DFT-HSE06 gives Cu2P2U in P-3m1 (remark: doubtful: it includes the strain energy of another functional's geometry) a ΔEf of -0.82 eV/atom.

r2SCAN+D3(BJ) predicts that the Li2N5Ta3 (100) surface in C2/m (thickness t = 9.7 Å) has an electron work function of 3.01 eV.

DFT-HSE06 gives a V_In^0 center (site 2 of 2) in In2NiTe4 in I-4 (calculated in a cell of 35 atoms) a D(E) averaged from about 0.4 eV below to about 0.4 eV above EF of 0.405 states/eV per atom.

DFT (LDA) gives a Cr_Si center (site 1 of 2) in Se2Si in P2_1/c (1/8 substitution) an energy of substitution of 1.35 eV.